Computed values

formula  system  theory  remark  net spin on all the Hf atoms [electrons]  net spin on all the N atoms [electrons]  net spin on all the O atoms [electrons]
monoclinic HfO<sub>2</sub>  N<sub>O</sub> center, S = 1/2 center of charge 0 and roughly C1 symmetry, on the O site coordinated by 3 Hf at 2.08 Å on average  DD-PBE0 on HSE06 geometries  this charge is never the stable one  0.00  0.84  0.16